NiAl (Pm-3m), Cd on Al's site; optB86b-vdW on r2SCAN geometries (remark: not checked against measurements); solution energy of Cd relative to bulk Cd and bulk Al 1.69 eV
cubic W (Pm-3n), interstitial S, most favorable position, S 5-fold coordinated by W, with respect to S in gaseous S2; RPBE on rescaled r2SCAN geometries (remark: not checked against measurements); solution energy without ZPE correction 3.41 eV; energy of solution corrected for zero-point vibrations using r2SCAN frequencies 3.48 eV